Relaxed structures from a DFT study of interstitial O near the interface of SiO2 on Si0.75Ge0.25(110) strained to Si

They can include metastable forms and reference structures, such as a clean host or a free molecule. Learned potentials proposed many of the starting structures, and made any amorphous part.

A periodic cell (Ge24H6O73Si128), relaxed in r2SCAN:
231
Lattice="10.8886 0 0 0 11.5491 0 -0.1192 0.8476 31.2664" pbc="T T T"
Si 1.496 0.323 0.626
Si 7.934 2.157 0.644
Si 1.506 4.097 0.551
Si 7.968 6.076 0.636
Si 1.466 7.9 0.648
Si 2.861 6.036 0.688
Si 2.728 9.882 0.708
Si 2.899 2.206 0.781
Si 6.684 4.132 0.843
Si 6.714 8.034 0.848
Si 8.077 9.934 0.811
Si 6.632 0.212 0.861
Si 0.006 0.302 2.512
Si 9.496 2.2 2.465
Si 0.019 4.119 2.462
Si 9.496 6.023 2.469
Ge 0.015 7.95 2.564
Si 9.54 9.924 2.626
Si 4.029 6.046 2.72
Si 3.989 9.904 2.698
Si 5.347 0.247 2.79
Si 4.044 2.18 2.796
Ge 5.402 4.121 2.816
Ge 5.395 7.994 2.799
Si 1.238 0.268 4.549
Si 8.16 2.192 4.473
Si 1.284 4.157 4.497
Si 8.199 6.041 4.498
Si 6.783 0.288 4.624
Si 2.667 6.045 4.609
Si 1.297 7.942 4.603
Ge 2.643 9.899 4.639
Ge 8.182 9.902 4.606
Ge 2.612 2.197 4.654
Si 6.855 4.126 4.664
Si 6.823 7.944 4.677
Si 10.848 0.242 6.516
Ge 9.465 2.167 6.488
Ge -0.023 4.149 6.502
Si 4.079 6.04 6.511
Si 9.493 6.085 6.47
Si 10.859 7.977 6.538
Si 5.455 0.257 6.567
Ge 4.072 2.206 6.6
Si 5.468 4.141 6.561
Si 5.432 7.969 6.577
Si 4.08 9.897 6.567
Si 9.508 9.888 6.583
Ge 8.121 6.058 8.43
Ge 1.341 0.265 8.48
Si 6.788 0.265 8.497
Si 2.696 2.218 8.54
Si 8.125 2.187 8.477
Si 1.33 4.105 8.489
Si 6.772 4.098 8.5
Ge 2.715 6.047 8.479
Si 1.336 7.993 8.457
Si 6.747 8.003 8.533
Si 2.736 9.873 8.504
Si 8.142 9.897 8.502
Si 9.488 2.185 10.405
Si -0.012 4.083 10.424
Si 4.074 6.079 10.437
Ge 9.541 6.058 10.406
Si 0.014 8.017 10.402
Si 9.511 9.9 10.417
Si 4.004 2.2 10.475
Ge 5.412 4.118 10.465
Si 5.425 7.984 10.487
Si 4.034 9.863 10.474
Si -0.033 11.819 10.451
Ge 5.401 11.816 10.452
Si 8.132 2.189 12.335
Si 2.686 2.185 12.416
Si 1.317 4.096 12.373
Si 6.776 4.087 12.421
Ge 8.125 6.045 12.39
Ge 2.679 6.058 12.362
Si 1.314 8.018 12.356
Si 6.741 7.99 12.444
Si 2.71 9.9 12.426
Ge 8.151 9.903 12.386
Si 1.344 11.806 12.379
Si 6.769 11.836 12.411
Si 4.068 2.17 14.329
Ge 9.508 2.212 14.278
Si 0.002 4.146 14.322
Ge 4.101 6.06 14.348
Si 9.522 6.058 14.308
Si -0.049 7.98 14.258
Si 5.429 11.818 14.348
Si 5.438 4.074 14.355
Si 5.428 8.029 14.41
Si 4.033 9.918 14.404
Si 9.477 9.868 14.369
Ge 0.013 11.781 14.372
Si 1.453 4.099 16.184
Ge 8.109 6.071 16.234
Ge 1.265 7.974 16.231
Si 2.777 2.167 16.281
Ge 8.195 2.186 16.307
Si 6.751 4.105 16.304
Si 2.709 6.047 16.267
Si 8.098 9.89 16.283
Si 6.752 11.806 16.3
Si 6.692 8.015 16.411
Si 2.693 9.906 16.38
Si 1.352 11.845 16.366
Si 0.208 4.185 18.124
Si 9.551 5.928 18.105
Si 4.106 2.182 18.237
Si 9.666 2.327 18.22
Si 3.995 6.005 18.229
Si 10.686 7.984 18.175
Si 9.428 9.985 18.204
Si 5.424 4.123 18.264
Si -0.024 11.817 18.31
Si 5.412 11.774 18.251
Si 5.282 7.938 18.387
Si 3.952 9.939 18.417
H 1.028 7.982 19.046
H 3.173 2.178 19.405
O 8.606 2.757 19.411
O 8.595 5.509 19.382
O 6.37 4.13 19.625
O 1.033 4.359 19.557
O 3.056 6.035 19.582
O 8.502 10.117 19.558
O 6.392 11.722 19.578
O 0.823 11.547 19.697
O 6.107 7.667 19.809
O 3.043 10.169 19.792
Si 7.95 4.137 19.963
Si 1.895 5.378 20.492
Si 7.412 10.859 20.484
Si 1.723 10.59 20.654
Si 0.038 7.9 20.873
O 0.998 6.571 21.107
O 0.989 9.232 21.146
Si 6.125 8.178 21.339
O 6.656 9.707 21.33
O 8.267 4.135 21.521
O 8.09 11.892 21.525
O 2.54 4.536 21.699
O 4.644 8.202 22.011
O 1.972 11.44 22.001
O 7.009 7.204 22.306
O 3.117 2.108 22.589
O 4.984 3.983 22.603
Si 3.387 3.697 22.758
Si 7.722 0.831 23.024
O 6.637 2.018 23.034
Si 8.748 4.601 22.971
O 9.215 6.162 23.037
Si 2.12 0.985 23.183
O 9.994 3.712 23.456
Si 8.123 7.278 23.498
Si 6.113 3.418 23.633
Si 4.467 8.332 23.617
O 0.739 1.683 23.666
O 8.442 8.874 23.668
O 9.07 1.259 23.779
O 7.039 11.164 23.803
O 7.4 4.375 23.862
O 3.238 9.296 23.982
H 0.413 9.652 24.15
Si 10.236 2.288 24.194
O 4.135 6.862 24.229
O 2.961 4.05 24.289
O 5.845 8.917 24.255
Si 7.248 9.71 24.429
O 2.723 11.78 24.487
O 0.833 9.935 24.964
Si 2.419 10.264 24.993
O 5.366 3.268 25.072
O 7.826 6.855 25.053
Si 3.919 3.801 25.583
O 10.134 2.536 25.798
Si 3.619 6.695 25.762
O 2.017 6.94 25.849
O 7.605 9.921 25.991
O 10.287 7.139 26.125
O 9.054 4.875 26.335
O 4.029 5.236 26.331
Si 8.81 6.475 26.29
O 3.277 2.686 26.541
O 2.884 10.045 26.529
H 6.675 12.253 26.496
O 4.372 7.851 26.593
Si 0.808 7.054 26.913
Si 9.466 3.442 26.963
Si 6.779 10.889 27.014
O 5.323 10.263 27.221
Si 4.076 9.273 27.305
O 8.136 2.792 27.635
O 8.134 7.039 27.641
O 1.375 1.324 27.8
O 0.884 5.787 27.899
O 1.023 8.325 27.875
Si 2.652 2.293 27.964
O 10.48 3.605 28.217
O 7.487 10.892 28.466
O 9.871 12.04 28.561
O 2.179 3.647 28.725
O 9.692 9.436 28.719
Si 0.797 4.486 28.826
O 3.734 1.491 28.867
O 7.386 4.95 28.934
O 3.847 8.879 28.862
Si 7.458 3.351 28.998
Si 7.427 6.55 29
Si 0.545 12.135 28.97
O 5.934 2.838 29.083
O 5.92 7.143 29.091
Si 0.371 9.191 29.051
O 1.122 10.627 29.134
Si 8.945 10.82 29.107
Si 4.804 2.068 29.931
Si 4.766 7.985 29.861
O 8.312 2.908 30.317
O 8.319 6.983 30.297
O 0.667 1.342 30.4
O 0.55 4.876 30.379
O 0.497 8.513 30.513
O 3.789 6.973 30.668
O 8.877 10.91 30.715
O 5.519 0.907 30.797
H 3.559 10.748 30.84
O 4.006 3.06 30.931
O 5.514 9.002 30.87
H 5.591 5.026 30.993

A periodic cell (Ge48H12O147Si256), relaxed in HSE06:
463
Lattice="10.8886 11.5491 0 -10.8886 11.5491 0 -0.1192 0.8476 31.2664" pbc="T T T"
Si -2.896 6.101 0.532
Si 1.528 15.65 0.548
Si 1.521 4.094 0.564
Si -9.385 11.868 0.641
Si 7.957 13.737 0.622
Si -2.912 17.632 0.648
Si 2.866 6.05 0.678
Si 1.468 7.914 0.696
Si -8.151 9.883 0.721
Si 2.728 9.895 0.726
Si 1.502 11.892 0.653
Si -2.948 13.719 0.665
Si 2.885 17.589 0.672
Si 1.483 19.448 0.66
Si -4.174 8.035 0.808
Si -2.81 9.932 0.808
Si 8.077 9.946 0.816
Si -7.979 13.749 0.792
Si 2.926 13.761 0.776
Si 6.71 15.71 0.803
Si 6.724 8.041 0.864
Si -4.242 11.768 0.874
Si 6.653 11.789 0.851
Si -4.198 15.691 0.859
Si -1.397 6.035 2.422
Si 0.007 0.312 2.516
Si -1.383 2.215 2.456
Si 0.023 4.136 2.462
Si 0.007 11.861 2.527
Si -1.383 13.762 2.477
Si 0.031 15.677 2.458
Si -1.384 17.576 2.476
Ge 0.018 7.955 2.603
Si -1.342 9.93 2.624
Ge 0.025 19.504 2.575
Si -1.338 21.48 2.624
Si 4.028 6.053 2.717
Si -6.886 9.903 2.701
Si 3.997 9.92 2.705
Si 4.04 17.599 2.71
Ge -5.478 7.992 2.777
Ge 5.394 8.001 2.807
Si -5.535 11.798 2.796
Si 5.362 11.809 2.781
Si -6.833 13.73 2.802
Si 4.074 13.746 2.785
Ge -5.484 15.679 2.828
Ge 5.436 15.69 2.792
Si 1.284 4.171 4.494
Si -2.678 6.052 4.469
Si -9.649 11.822 4.545
Si -2.727 13.751 4.474
Si 8.166 13.75 4.459
Si 1.292 15.717 4.488
Si -2.685 17.599 4.499
Si 2.671 6.053 4.61
Si 1.305 7.949 4.634
Ge -8.238 9.905 4.639
Ge -2.699 9.912 4.603
Ge 2.65 9.911 4.646
Ge 8.189 9.91 4.602
Si -4.099 11.845 4.624
Si 1.243 11.828 4.552
Si 6.791 11.847 4.617
Ge -8.279 13.756 4.65
Ge 2.624 13.759 4.636
Si 2.676 17.601 4.598
Si 1.305 19.495 4.615
Si -4.056 7.949 4.661
Si 6.827 7.951 4.681
Si -4.028 15.687 4.674
Si 6.87 15.689 4.654
Si -1.39 6.097 6.449
Si -0.038 0.245 6.508
Ge -1.422 2.171 6.475
Ge -0.022 4.157 6.497
Si 4.081 6.049 6.509
Si -0.036 11.8 6.514
Ge -1.423 13.723 6.485
Ge -0.019 15.705 6.491
Si 5.474 15.701 6.543
Si -1.391 17.644 6.466
Si 4.084 17.597 6.497
Si -0.026 19.533 6.549
Si -5.452 7.976 6.557
Si -0.026 7.986 6.565
Si 5.433 7.977 6.576
Si -6.802 9.903 6.563
Si -1.374 9.895 6.582
Si 4.085 9.905 6.571
Si -5.43 11.813 6.561
Si 5.462 11.812 6.558
Ge -6.814 13.763 6.593
Ge 4.08 13.763 6.585
Si -5.42 15.7 6.563
Si -1.376 21.441 6.582
Ge -2.768 6.07 8.407
Ge -2.769 17.618 8.421
Si 1.329 4.112 8.483
Ge 2.712 6.057 8.477
Si -4.144 8.014 8.511
Si 1.334 8.004 8.491
Si 6.743 8.013 8.529
Si -8.151 9.878 8.496
Si -2.746 9.904 8.493
Si 2.736 9.879 8.506
Si 8.142 9.902 8.495
Ge -9.546 11.82 8.468
Si -4.099 11.821 8.487
Ge 1.344 11.823 8.474
Si 6.789 11.819 8.488
Si -2.768 13.745 8.47
Si 8.122 13.742 8.461
Si -8.192 13.776 8.532
Si 2.701 13.777 8.525
Si -4.119 15.657 8.498
Si 1.332 15.662 8.477
Si 6.773 15.656 8.48
Ge 2.715 17.606 8.463
Si 1.335 19.552 8.473
Si -1.409 2.189 10.387
Si -0.021 4.088 10.409
Ge -1.35 6.067 10.388
Si 4.069 6.094 10.436
Si 0.01 8.028 10.445
Si -1.383 9.907 10.411
Ge -5.492 11.82 10.436
Si -0.045 11.826 10.435
Ge 5.397 11.816 10.443
Si -1.408 13.744 10.394
Si -0.017 15.639 10.404
Ge 5.41 15.677 10.442
Ge -1.349 17.618 10.396
Si 4.072 17.641 10.42
Si 0.013 19.577 10.426
Si -1.385 21.453 10.411
Si -0.044 23.372 10.43
Si -5.465 7.991 10.462
Si 5.423 7.992 10.482
Si -6.86 9.865 10.463
Si 4.026 9.864 10.476
Si -6.886 13.758 10.464
Si 4.004 13.754 10.458
Ge -5.48 15.68 10.462
Si -9.554 11.808 12.346
Si 8.122 13.742 12.312
Si -2.766 13.753 12.32
Si 1.31 15.655 12.344
Ge 2.666 17.62 12.34
Si 1.307 4.107 12.351
Ge -2.765 6.058 12.372
Ge 2.664 6.071 12.36
Si -4.155 7.997 12.416
Si 1.296 8.027 12.427
Si 6.731 7.997 12.439
Si -8.19 9.905 12.407
Ge -2.741 9.907 12.38
Si 2.696 9.905 12.425
Ge 8.152 9.902 12.387
Si -4.124 11.847 12.392
Si 1.332 11.808 12.353
Si 6.762 11.836 12.403
Si -8.224 13.741 12.387
Si 2.665 13.738 12.381
Si 6.772 15.643 12.396
Si -4.117 15.655 12.416
Ge -2.758 17.611 12.384
Si 1.299 19.577 12.401
Ge -1.372 2.216 14.237
Si -0.002 4.157 14.296
Si -1.374 6.061 14.303
Ge 4.077 6.074 14.348
Si -5.49 11.836 14.301
Ge -0.001 11.788 14.34
Si 5.404 11.825 14.327
Si -6.851 13.733 14.293
Si 4.037 13.715 14.287
Ge -1.377 13.78 14.252
Si -5.48 15.629 14.331
Si 5.401 15.618 14.299
Si 0.005 15.713 14.291
Si -1.362 17.623 14.306
Ge 4.084 17.618 14.32
Ge 0.011 23.327 14.336
Si -5.481 8.04 14.362
Si -0.059 7.984 14.374
Si 5.412 8.037 14.4
Si -6.87 9.927 14.376
Si -1.422 9.875 14.375
Si 4.013 9.918 14.399
Si -0.028 19.538 14.353
Si -1.413 21.413 14.374
Si 1.452 15.66 16.148
Si 1.428 4.104 16.167
Ge -2.864 6.051 16.163
Si -2.857 9.919 16.238
Si 6.758 11.83 16.246
Si -4.161 11.851 16.228
Si -8.131 13.73 16.246
Si 2.754 13.716 16.238
Si 6.709 15.619 16.229
Ge -2.819 17.61 16.194
Si 2.706 6.032 16.297
Si 8.068 9.905 16.26
Si -9.534 11.849 16.317
Si 1.334 11.849 16.326
Ge 8.201 13.747 16.255
Ge -2.698 13.753 16.273
Si -4.165 15.65 16.263
Si 2.724 17.598 16.266
Si -4.233 8.025 16.36
Ge 1.28 7.973 16.416
Si 6.675 8.019 16.393
Si -8.165 9.935 16.378
Si 2.694 9.932 16.399
Ge 1.301 19.536 16.367
Si 0.168 4.179 18.097
Si -1.473 5.836 18.058
Si -0.504 7.959 18.125
Si 0.189 15.753 18.068
Si -1.38 17.49 18.052
Si -1.237 2.303 18.183
Si 4.011 5.992 18.239
Si -1.571 10.051 18.186
Si -5.44 11.844 18.194
Si 5.465 11.807 18.204
Si -6.802 13.749 18.191
Si 4.088 13.713 18.177
Si -1.226 13.888 18.186
Si 5.401 15.64 18.18
Si -5.461 15.665 18.232
Si 4.037 17.549 18.202
Si -1.488 21.522 18.169
Si -0.031 23.35 18.235
Si -0.041 11.819 18.257
Si -0.236 19.524 18.256
Si 5.278 7.943 18.381
Si -5.59 7.959 18.359
Si -6.862 9.993 18.385
Si 4.018 9.99 18.382
O -2.3 17.051 19.349
O -2.343 5.406 19.378
H -7.723 13.73 19.365
H 3.171 13.706 19.354
O 8.602 14.234 19.386
O -2.242 14.313 19.406
O 0.986 4.382 19.524
O 6.427 11.74 19.536
O -4.399 11.898 19.467
O 6.332 15.571 19.531
O 1.044 15.895 19.481
O 3.066 5.978 19.588
O 8.533 10.146 19.56
O -2.403 10.179 19.592
O 0.833 11.524 19.617
O -10.025 11.576 19.592
O -4.505 15.643 19.576
O 3.114 17.514 19.557
O -4.69 7.721 19.719
O -7.751 10.286 19.747
O 6.109 7.67 19.792
H -0.434 7.847 19.798
O 3.171 10.35 19.764
Si -2.933 15.681 19.94
Si -3.002 4.03 19.951
Si 1.921 16.88 20.431
Si 1.908 5.309 20.48
Si 7.423 10.879 20.473
Si -3.53 10.966 20.459
Si 0.293 19.475 20.533
Si 1.794 10.639 20.568
Si -9.109 10.659 20.563
O 1.21 9.167 20.895
O 1.033 18.103 20.998
O 1.095 20.808 20.977
O 1.058 6.51 21.153
Si 0.297 7.905 21.216
O -4.455 9.859 21.16
H -1.019 19.508 21.205
Si -4.606 8.244 21.258
Si 6.144 8.179 21.324
O 6.655 9.71 21.283
O -2.826 3.988 21.515
O 8.065 11.902 21.537
O -2.652 15.703 21.499
O -2.868 11.906 21.58
O 2.503 4.443 21.68
O 2.501 16.046 21.669
O -8.932 11.494 21.915
O -3.418 7.515 22.031
O -6.025 8.003 22.019
O 4.668 8.18 22.002
O 1.878 11.406 21.97
O -3.843 18.762 22.277
O -0.711 8.148 22.387
O 2.987 13.619 22.567
O 4.923 15.42 22.58
O -5.952 15.55 22.608
O -7.776 13.635 22.657
Si 3.324 15.191 22.739
O -1.652 5.993 22.8
Si -7.533 15.221 22.79
Si -2.263 4.548 22.922
O -4.291 13.604 23.009
Si -2.183 16.129 22.961
O -1.679 17.675 23.04
Si 7.713 12.339 23.058
Si -3.286 12.354 23.081
O 6.649 13.536 23.114
Si -2.165 7.57 23.155
Si -8.809 12.503 23.169
Si 2.013 12.487 23.17
O -1.064 3.568 23.382
O -0.985 15.181 23.448
Si -2.754 18.807 23.497
O 0.709 1.664 23.649
Si -6.318 8.232 23.593
Si 4.488 8.315 23.608
O -2.439 9.193 23.6
Si 6.065 14.939 23.641
Si -4.817 14.982 23.627
O 0.616 13.142 23.652
O -2.432 20.397 23.667
O 6.99 11.108 23.774
O -4.087 11.201 23.842
O -3.542 15.954 23.84
O -3.596 4.41 23.858
O -7.556 9.231 23.862
O 3.257 9.286 23.938
O -1.947 12.749 23.881
O 9.063 12.662 23.857
Si -0.703 2.224 24.182
O 4.152 6.859 24.238
O 5.87 8.867 24.245
H 0.322 9.597 24.221
Si -0.752 13.77 24.211
O 4.134 18.347 24.23
O 2.942 4.073 24.311
O -4.999 8.817 24.304
O 2.905 15.563 24.264
Si -3.676 9.743 24.429
Si 7.26 9.678 24.421
O -8.209 11.695 24.433
O 2.636 11.729 24.454
H 0.506 20.554 24.66
O 0.872 21.436 24.692
O -2.499 7.098 24.778
Si -8.433 10.151 24.869
O 0.843 9.818 24.994
Si 2.405 10.204 24.97
O -5.548 14.807 25.067
O 5.3 14.786 25.069
O -3.037 18.396 25.059
Si 3.855 15.316 25.563
Si -6.977 15.362 25.595
O -0.748 2.553 25.774
Si 3.715 6.715 25.796
O -0.78 14.067 25.808
Si 3.618 18.212 25.757
O 2.019 18.511 25.854
O 2.137 7.004 25.956
O 7.626 9.912 25.974
O -3.311 9.994 25.988
O -0.58 18.68 26.135
O -1.81 4.928 26.215
Si -1.937 6.553 26.167
O 4.095 5.241 26.338
O -0.434 7.115 26.342
O -1.817 16.42 26.346
O 3.956 16.739 26.327
Si -2.062 18.015 26.298
O -7.984 9.924 26.414
O 2.929 10 26.487
H 6.787 12.282 26.467
O 3.204 14.202 26.513
O -6.483 7.782 26.598
O 4.515 7.869 26.585
H -4.288 12.294 26.585
O -7.63 14.267 26.564
Si -1.392 3.529 26.894
Si 0.825 18.582 26.937
Si -4.142 10.909 27.031
Si 6.826 10.915 26.981
Si -1.419 14.985 26.975
Si 0.976 7.082 27.07
O -5.585 10.248 27.234
O 5.343 10.348 27.163
Si -6.801 9.223 27.262
Si 4.153 9.293 27.27
O -2.817 7.034 27.462
O 8.196 14.417 27.618
O -2.745 14.353 27.663
O -2.731 18.577 27.653
O -9.489 12.846 27.823
O 1.384 12.848 27.859
O 0.914 17.313 27.904
O 1.012 19.854 27.898
O 1.141 8.369 28.016
Si -8.218 13.821 27.986
Si 2.656 13.825 27.968
O -0.352 3.75 28.12
O 1.169 5.837 28.061
O -0.391 15.148 28.214
O 7.512 10.882 28.442
O -3.399 10.875 28.47
O -1.017 12.044 28.592
O 9.892 12.027 28.576
O -1.165 9.443 28.721
O 2.192 15.178 28.732
O -1.187 20.978 28.742
O 2.19 3.578 28.807
O -7.058 8.852 28.825
O 3.935 8.915 28.831
O 3.787 13.064 28.838
Si 0.816 16.017 28.832
Si 0.862 4.495 28.861
O -3.494 4.994 28.903
Si -3.449 6.594 28.876
O -7.109 13.028 28.859
O -4.957 7.174 29.037
Si -10.326 12.113 28.986
Si 0.532 12.15 29.032
Si -3.416 14.911 29.026
Si 7.498 14.952 28.975
O -3.485 16.507 28.962
Si -3.437 18.102 29.017
Si 0.384 9.217 29.131
Si -1.944 10.811 29.105
Si 8.954 10.815 29.11
O -4.937 14.403 29.118
O 5.983 14.409 29.082
O -4.94 18.694 29.116
Si 0.376 20.728 29.074
O 1.135 22.156 29.149
O 1.113 10.657 29.256
Si -6.116 7.987 29.823
Si 4.795 8.006 29.858
Si -6.065 13.613 29.942
Si 4.842 13.641 29.912
O -2.564 7.035 30.19
O -2.564 14.475 30.345
O 8.345 14.516 30.302
O -2.551 18.535 30.317
O 0.542 4.825 30.416
O -10.213 12.861 30.418
O 0.645 12.929 30.448
O 0.574 16.418 30.38
O 0.503 20.06 30.537
O 0.444 8.546 30.6
O 3.786 7.021 30.658
O -2.02 10.896 30.713
O 8.858 10.908 30.713
O 3.813 18.526 30.657
O -5.378 9.007 30.838
O -5.347 12.458 30.81
O 5.546 12.48 30.787
O 5.535 9.008 30.882
H -7.321 10.756 30.853
H 3.566 10.757 30.864
O -6.873 14.587 30.947
O 4.021 14.61 30.917
H -5.297 16.58 31.014
H 5.595 16.569 30.973
